formula & case & functional & remark & result \\
\hline
aqueous-phase Ge–H hydrolysis of Ge(OH)3-H by H2O & 3 further explicit waters, in pure water, associative path & ωB97M-V/C-PCM//B3LYP-D4 & this method missed its lab check; ωB97M-V's barriers for Ge and SiGe are far above those from measured etch rates & ΔG‡ at 25 °C (maximum rise in G from the reactants or any prior minimum) 143.6 kJ mol⁻¹; log10 k (Eyring, per bond, k in s⁻¹, 25 °C, pure water) -12.4 \\
hydrolysis of In(OH)2(H2O)–AsH2 (a cluster mimicking InAs) at the In–As bond promoted by NH3(aq) & 3 further explicit waters, etchant at 1 mol/L, a path on which the metal first binds the new group & LC-ωPBE-D3(BJ)/SMD//B3LYP-D4 & this method missed its lab check; the metal has fewer neighbors than in many solids, so may react far more easily than its film; the metal may hold too few waters; ωB97M-V's barriers on metals are below measured ones & ΔG‡ at 25 °C (maximum rise in G from the reactants or any prior minimum) 94.0 kJ mol⁻¹; decadic logarithm of the Eyring–Polanyi rate per bond in s⁻¹ at 25 °C with etchant at 1 mol dm⁻³ -3.7 \\
HF2⁻-induced splitting of Sn(OH)3-OSn(OH)3 (SnO2 model cluster) at its Sn–O bond under aqueous conditions & 1 further explicit water, etchant at 1 mol/L, a path on which the metal first binds the new group & PBE0-D3(BJ)/SMD//B3LYP-D4 & this method missed its lab check; the metal has fewer neighbors than in many solids, so may react far more easily than its film; the metal may hold too few waters; with so few waters the separated reactants lie too high, so the etchant seems too reactive; ωB97M-V's barriers on metals are below measured ones; forms with a further bridge, which can be much lower, were left out & ΔG‡ at 25 °C (maximum rise in G from the reactants or any prior minimum) 43.1 kJ mol⁻¹; decadic logarithm of the Eyring–Polanyi rate per bond in s⁻¹ at 25 °C with etchant at 1 mol dm⁻³ 5.2 \\
solution-phase Si-Si bond oxidation of SiH(SiH3)2-SiH3 (Si cluster model, oxidizer: H2SO5, solvent: water) & 3 further explicit waters, etchant at 1 mol/L, its parts already together, one-step oxidation & ωB97M-V/C-PCM//B3LYP-D4 & this method missed its lab check; probably too high, as this functional overestimates saddles with a long O-O bond & ΔG‡ at 25 °C (maximum rise in G from the reactants or any prior minimum) 143.9 kJ mol⁻¹; base-10 logarithm of the per-bond Eyring rate in s⁻¹ at 25 °C and a pre-associated etchant concentration of 1 mol L⁻¹ -12.4 \\
Cl⁻-induced Ge–O bond scission in the GeO2 model cluster Ge(OH)3-OGe(OH)3 in water & 3 further explicit waters, etchant at 1 mol/L, associative path & PBE0-D3(BJ)/SMD//B3LYP-D4 & this method missed its lab check & ΔG‡ at 25 °C (maximum rise in G from the reactants or any prior minimum) 74.2 kJ mol⁻¹; decadic logarithm of the Eyring–Polanyi rate per bond in s⁻¹ at 25 °C with etchant at 1 mol dm⁻³ -0.2 \\
aqueous cleavage of the Ge-F bond of [GeF5-F]²⁻ by water (helped by HF) & 3 further explicit waters, etchant at 1 mol/L, dissociative path & ωB97M-V/C-PCM//B3LYP-D4 & this method missed its lab check; continuum solvation is poor at so high a charge & ΔG‡ at 25 °C (maximum rise in G from the reactants or any prior minimum) 88.3 kJ mol⁻¹; decadic logarithm of the Eyring–Polanyi rate per bond in s⁻¹ at 25 °C with etchant at 1 mol dm⁻³ -2.7 \\
the aqueous cleavage of the Si-O bond of Si(OSiH3)2(OH)-OSiH3 (a cluster model of SiO2) by NH3 & 3 further explicit waters, etchant at 1 mol/L, an alternative to the lowest path found, associative path & LC-ωPBE-D3(BJ)/SMD//B3LYP-D4 & this method missed its lab check & ΔG‡ at 25 °C (maximum rise in G from the reactants or any prior minimum) 121.2 kJ mol⁻¹ \\
hydrolytic cleavage of the silicon–carbon bond in Si(OH)3-CH2SiH3 (a molecular model for SiC or SiCO) by H3O⁺ in aqueous acid & 1 further explicit water, etchant at 1 mol/L, an alternative to the lowest path found, direct path with no adduct & PBE0-D3(BJ)/SMD//B3LYP-D4 & this method missed its lab check; with so few waters the separated reactants lie too high, so the etchant seems too reactive & ΔG‡ at 25 °C (maximum rise in G from the reactants or any prior minimum) 143.2 kJ mol⁻¹ \\
reaction Si(OH)3-OH + H2O (Si–O cleavage, aq) & 3 further explicit waters, in pure water, an alternative to the lowest path found, associative path & LC-ωPBE-D3(BJ)/SMD//B3LYP-D4 & this method missed its lab check & ΔG‡ at 25 °C (maximum rise in G from the reactants or any prior minimum) 92.5 kJ mol⁻¹ \\
aqueous cleavage of the Si-O bond of Si(OH)3-OH by acetic acid & 3 further explicit waters, etchant at 1 mol/L, an alternative to the lowest path found, associative path & ωB97M-V/SMD//B3LYP-D4 & this method missed its lab check & ΔG‡ at 25 °C (maximum rise in G from the reactants or any prior minimum) 72.0 kJ mol⁻¹ \\
Si-H cleavage by H2O(l) in SiH(SiH3)2-H (cluster model for Si) & 4 further explicit waters, in pure water, associative path & ωB97M-V/SMD//B3LYP-D4 & this method missed its lab check & ΔG‡ at 25 °C (maximum rise in G from the reactants or any prior minimum) 123.9 kJ mol⁻¹; log10 k (Eyring, per bond, k in s⁻¹, 25 °C, pure water) -8.9 \\
Ge–Si bond oxidation by peracetic acid (PAA) in water for the Ge(OSiH3)3-SiH3 cluster model of SiGe beneath its native oxide & 3 further explicit waters, etchant at 1 mol/L, multistep oxidation & r²SCAN-D4/SMD//B3LYP-D4 & this method missed its lab check; ωB97M-V's barriers for Ge and SiGe are far above those from measured etch rates & ΔG‡ at 25 °C (maximum rise in G from the reactants or any prior minimum) 38.3 kJ mol⁻¹; decadic logarithm of the Eyring–Polanyi rate per bond in s⁻¹ at 25 °C with etchant at 1 mol dm⁻³ 6.1 \\
aqueous cleavage of the Si-N bond of Si(NH2)-NH at a corner of the cage Si4(NH)6, whose other corners bear H (a cluster model of silicon nitride) by water & 3 further explicit waters, in pure water, an alternative to the lowest path found, direct path with no adduct & ωB97M-V/C-PCM//B3LYP-D4 & this method missed its lab check; ωB97M-V's Si-N barriers are far below those from measured etch rates & ΔG‡ at 25 °C (maximum rise in G from the reactants or any prior minimum) 93.1 kJ mol⁻¹ \\
breaking of the Si-O bond in a cluster model of SiO2, Si(OH)2F-OSiH3, by H3PO4 with H3O⁺ participation in the aqueous phase & 3 further explicit waters, etchant at 1 mol/L, its parts already together, an alternative to the lowest path found, associative path & r²SCAN-D4/SMD//B3LYP-D4 & this method missed its lab check & ΔG‡ at 25 °C (maximum rise in G from the reactants or any prior minimum) 56.9 kJ mol⁻¹ \\
aqueous cleavage of the Si-O bond of Si(SiH3)3-OH (a cluster model of silicon) by F⁻ & 3 further explicit waters, etchant at 1 mol/L, associative path & r²SCAN-D4/SMD//B3LYP-D4 & this method missed its lab check & ΔG‡ at 25 °C (maximum rise in G from the reactants or any prior minimum) 72.3 kJ mol⁻¹; decadic logarithm of the Eyring–Polanyi rate per bond in s⁻¹ at 25 °C with etchant at 1 mol dm⁻³ 0.1 \\
H2PO4⁻-induced splitting of Si(OH)2F-OSi(OH)3 (SiO2 model cluster) at its Si–O bond under aqueous conditions & 3 further explicit waters, etchant at 1 mol/L, associative path & ωB97M-V/C-PCM//B3LYP-D4 & this method missed its lab check & ΔG‡ at 25 °C (maximum rise in G from the reactants or any prior minimum) 56.5 kJ mol⁻¹; decadic logarithm of the Eyring–Polanyi rate per bond in s⁻¹ at 25 °C with etchant at 1 mol dm⁻³ 2.9 \\
oxidative attack of HO2⁻ on the Si–Si bond of the Si(OH)F2–SiH3 cluster model of Si in water & 3 further explicit waters, etchant at 1 mol/L, multistep oxidation & ωB97M-V/SMD//B3LYP-D4 & this method missed its lab check & ΔG‡ at 25 °C (maximum rise in G from the reactants or any prior minimum) 34.9 kJ mol⁻¹; decadic logarithm of the Eyring–Polanyi rate per bond in s⁻¹ at 25 °C with etchant at 1 mol dm⁻³ 6.7 \\
bond-breaking attack by aqueous F⁻, with NH4⁺ present, on the Si–O bond of the low-k SiOCH model cluster Si(CH3)3–OSiH3 & 3 further explicit waters, etchant at 1 mol/L, its parts already together, associative path & r²SCAN-D4/SMD//B3LYP-D4 & this method missed its lab check & ΔG‡ at 25 °C (maximum rise in G from the reactants or any prior minimum) 84.0 kJ mol⁻¹; base-10 logarithm of the per-bond Eyring rate in s⁻¹ at 25 °C and a pre-associated etchant concentration of 1 mol L⁻¹ -1.9 \\
aqueous cleavage of the Si-N bond of SiF2-NH in the ring SiF2NH(SiH2NH)2 (a cluster model of silicon nitride) by water & 3 further explicit waters, in pure water, an alternative to the lowest path found, associative path & ωB97M-V/C-PCM//B3LYP-D4 & this method missed its lab check; ωB97M-V's Si-N barriers are far below those from measured etch rates & ΔG‡ at 25 °C (maximum rise in G from the reactants or any prior minimum) 66.2 kJ mol⁻¹ \\
the aqueous cleavage of the Ge-Si bond of Ge(SiH3)2F-SiH3 (a cluster model of SiGe) by F⁻ & 3 further explicit waters, etchant at 1 mol/L, an alternative to the lowest path found, associative path & ωB97M-V/SMD//B3LYP-D4 & this method missed its lab check; rough, as a constrained structure stands in for a saddle; ωB97M-V's barriers for Ge and SiGe are far above those from measured etch rates & ΔG‡ at 25 °C (maximum rise in G from the reactants or any prior minimum) 148.8 kJ mol⁻¹ \\
the aqueous cleavage of the Si-O bond of SiF3-OSiH3 (a cluster model of SiO2) by water (helped by ethylenediamine) & 3 further explicit waters, etchant at 1 mol/L, a second alternative to the lowest path found, associative path & ωB97M-V/SMD//B3LYP-D4 & this method missed its lab check; rough, as a constrained structure stands in for a saddle & ΔG‡ at 25 °C (maximum rise in G from the reactants or any prior minimum) 58.3 kJ mol⁻¹ \\
the aqueous cleavage of the Si-O bond of Si(OH)2-O in the ring Si(OH)2O(Si(OH)2O) (a cluster model of strained SiO2) by F⁻ & 3 further explicit waters, etchant at 1 mol/L, associative path & DLPNO-CCSD(T)/CBS//B3LYP-D4 plus ωB97M-V/SMD solvation & this method missed its lab check & ΔG‡ at 25 °C (maximum rise in G from the reactants or any prior minimum) 26.6 kJ mol⁻¹; decadic logarithm of the Eyring–Polanyi rate per bond in s⁻¹ at 25 °C with etchant at 1 mol dm⁻³ 8.1 \\
Si–O bond cleavage in SiF3-OSi(OH)3 (a cluster model of SiO2) by aqueous NH2OH attacking through its O atom & 3 further explicit waters, etchant at 1 mol/L, an alternative to the lowest path found, associative path & r²SCAN-D4/SMD//B3LYP-D4 & this method missed its lab check & ΔG‡ at 25 °C (maximum rise in G from the reactants or any prior minimum) 51.3 kJ mol⁻¹ \\
the aqueous oxidation of the Ge-S bond of GeH2(OH)-SGeH3 (a cluster model of GeS2) by Br2 & 3 further explicit waters, etchant at 1 mol/L, multistep oxidation & PBE0-D3(BJ)/SMD//B3LYP-D4 & this method missed its lab check; the vibrations don't confirm a saddle; B3LYP-D4 and ωB97M-V disagree, so the saddle may be misplaced & ΔG‡ at 25 °C (maximum rise in G from the reactants or any prior minimum) 26.5 kJ mol⁻¹; decadic logarithm of the Eyring–Polanyi rate per bond in s⁻¹ at 25 °C with etchant at 1 mol dm⁻³ 8.1 \\
F⁻-induced Si–Ge bond scission in the SiGe model cluster SiHF2-GeH3 in water & 3 further explicit waters, etchant at 1 mol/L, an alternative to the lowest path found, associative path & DLPNO-CCSD(T)/CBS//B3LYP-D4 plus ωB97M-V/SMD solvation & this method missed its lab check; rough, as a constrained structure stands in for a saddle; ωB97M-V's barriers for Ge and SiGe are far above those from measured etch rates & ΔG‡ at 25 °C (maximum rise in G from the reactants or any prior minimum) 49.3 kJ mol⁻¹ \\
aqueous cleavage of the Si-N bond of Si(OSi(OH)3)(OH)2-NHSiH3 (a cluster model of nitride with silica on it) by HF & 3 further explicit waters, etchant at 1 mol/L, associative path & LC-ωPBE-D3(BJ)/SMD//B3LYP-D4 & this method missed its lab check; ωB97M-V's Si-N barriers are far below those from measured etch rates & ΔG‡ at 25 °C (maximum rise in G from the reactants or any prior minimum) 39.3 kJ mol⁻¹; decadic logarithm of the Eyring–Polanyi rate per bond in s⁻¹ at 25 °C with etchant at 1 mol dm⁻³ 5.9 \\
the aqueous cleavage of the Si-Cl bond of Si(OSiH3)(OH)2-Cl (a cluster model of SiO2 with leftover Cl) by water (helped by HF) & 3 further explicit waters, etchant at 1 mol/L, an alternative to the lowest path found, direct path with no adduct & PBE0-D3(BJ)/SMD//B3LYP-D4 & this method missed its lab check & ΔG‡ at 25 °C (maximum rise in G from the reactants or any prior minimum) 56.2 kJ mol⁻¹ \\
the aqueous cleavage of the Si-N bond of Si(NH2)2F-NHSiH3 (a cluster model of silicon nitride) by acid hydrolysis with H3O⁺ & 2 further explicit waters, etchant at 1 mol/L, associative path & DLPNO-CCSD(T)/CBS//B3LYP-D4 plus ωB97M-V/SMD solvation & this method missed its lab check; probably overstates the barrier, as another protonated group would leave first; another path, with a much lower barrier, may be taken instead; ωB97M-V's Si-N barriers are far below those from measured etch rates & ΔG‡ at 25 °C (maximum rise in G from the reactants or any prior minimum) 54.6 kJ mol⁻¹; decadic logarithm of the Eyring–Polanyi rate per bond in s⁻¹ at 25 °C with etchant at 1 mol dm⁻³ 3.2 \\
aqueous etching reaction in which HF acts with ethanoic acid to split the Si–N bond of Si(NHSiH3)2(OH)-NHSiH3 (a model cluster for Si3N4) & 3 further explicit waters, etchant at 1 mol/L, its parts already together, an alternative to the lowest path found, associative path & r²SCAN-D4/SMD//B3LYP-D4 & this method missed its lab check; ωB97M-V's Si-N barriers are far below those from measured etch rates & ΔG‡ at 25 °C (maximum rise in G from the reactants or any prior minimum) 35.3 kJ mol⁻¹ \\
the aqueous cleavage of the Si-O bond of SiH(OH)2-OSiH3 (a cluster model of hydrogen silsesquioxane) by acid hydrolysis with H3O⁺ & 3 further explicit waters, etchant at 1 mol/L, associative path & PBE0-D3(BJ)/SMD//B3LYP-D4 & this method missed its lab check; probably too high, as the hydronium must stay beside the bond & ΔG‡ at 25 °C (maximum rise in G from the reactants or any prior minimum) 84.1 kJ mol⁻¹; decadic logarithm of the Eyring–Polanyi rate per bond in s⁻¹ at 25 °C with etchant at 1 mol dm⁻³ -1.9 \\
the aqueous cleavage of the Si-B bond of SiH2(OH)-BH3⁻ (a cluster model of boron-doped silicon) by OH⁻ & 3 further explicit waters, etchant at 1 mol/L, direct path with no adduct & ωB97M-V/SMD//B3LYP-D4 & this method missed its lab check; continuum solvation is poor at so high a charge & ΔG‡ at 25 °C (maximum rise in G from the reactants or any prior minimum) 159.1 kJ mol⁻¹; decadic logarithm of the Eyring–Polanyi rate per bond in s⁻¹ at 25 °C with etchant at 1 mol dm⁻³ -15.1; decimal logarithm of the second-order Eyring rate coefficient per bond in dm³ mol⁻¹ s⁻¹ at 25 °C and infinite dilution -15.1 \\
aqueous cleavage of the Hf-O bond of Hf(OH)3-OTi(OH)3 (a cluster model of doped or mixed HfO2) by H2O2 (keeping its O-O bond) & 3 further explicit waters, etchant at 1 mol/L, a path on which the metal first binds the new group & r²SCAN-D4/SMD//B3LYP-D4 & this method missed its lab check; the metal has fewer neighbors than in many solids, so may react far more easily than its film; the metal may hold too few waters; ωB97M-V's barriers on metals are below measured ones; forms with a further bridge, which can be much lower, were left out & Gibbs free energy of activation ΔG‡ at 25 °C for the greatest climb from the reactants or any previously reached minimum (whether or not on the path) 70.1 kJ mol⁻¹; decadic logarithm of the Eyring–Polanyi rate per bond in s⁻¹ at 25 °C with etchant at 1 mol dm⁻³ 0.5 \\